First-principles data

| Compound | Case | Theory | Remark | Result |
|---|---|---|---|---|
| gaseous Rh(OMe)⁻ | doublet, anion of: methoxorhodium | ωB97X-D3(BJ) | a ground state's spin is unsure | Rh-O distance 2.017 Å |
| free pair of neutral potassium and titanium atoms | in the lowest electronic state located | scalar-relativistic r2SCAN | - | energy of the next electron configuration found above the lowest (0.25 Å apart) 0.55 eV; energy of the next electron configuration found above the lowest (0.3 Å apart) 0.17 eV; energy of the next electron configuration found above the lowest (0.4 Å apart) 0.95 eV; energy of the next electron configuration found above the lowest (0.8 Å apart) 0.51 eV; energy of the next electron configuration found above the lowest (0.9 Å apart) 0.38 eV; energy of the next electron configuration found above the lowest (1.1 Å apart) 0.21 eV |